Formula & Space group & Functional & θ_D from the mean sound velocity [K] \\
\hline
copper silver gallium selenide (CuAgGa2Se4) & I-4 & PET-MAD-S 1.6+D3(BJ) (machine-learned potential) & 226.7 \\
intermetallic V8Mo3 & C2/m & DFT (PBEsol) & 354.7 \\
In3BNP3 & Cm & MACE-MPA-0 (machine-learned potential) & 261.5 \\
Na2TiTeO6 & R-3 & DFT (PBEsol) & 605.9 \\
tantalum molybdenum carbide (TaMoC2) & P2 & DFT (r2SCAN) & 593.9 \\
Li2PdZnO4 & P2/m & DFT (PBEsol) & 487.3 \\
PtNiSb4 & P2/m & DFT (PBEsol) & 266.7 \\
cesium thallium antimonide (Cs2TlSb) & P21/m & DFT (PBEsol) & 91.00 \\
indium gallium aluminum oxide (InGa2AlO6) & R-3 & DFT (PBEsol) & 595.9 \\
strontium copper oxide (SrCuO2) & Cmmm & DFT (PBEsol) & 489.8 \\
intermetallic InPd4Bi3 & Imm2 & PET-MAD-S 1.6 (machine-learned potential) & 161.5 \\
Ti3Co2RuSi3 & Amm2 & SevenNet-0 (machine-learned potential) & 392.2 \\